monoclinic Ag1 Cl8 K2 Pu1 (space group P2/m, monoclinic) was studied in r2SCAN+rVV10, where its electron effective mass me* along the b direction equals 0.56 m₀ and its me* (18° from [101]) equals 13 m₀.